{"formula": "XeF2 on wurtzite ZnO(0001) hydroxylated with 5.6 bridging OH per square nanometre", "case": "non-dissociative adsorption, θ = 0.92 nm⁻²", "xc": "r²SCAN+rVV10", "remark": "the slab has an unscreened polarization field; at best metastable, as a reacted form is lower in r2SCAN+rVV10", "shortest non-bonded adsorbate Xe to surface Zn distance [angstrom]": 3.68, "largest change in d(Xe–F) from the free to the adsorbed molecule [angstrom]": 0.017}